Computed values

compound & symmetry & system & functional & surface energy per unit area [J/m^2] \\
\hline
ZrGa2Ge & Amm2 & (115) surface & r2SCAN & 1.29 \\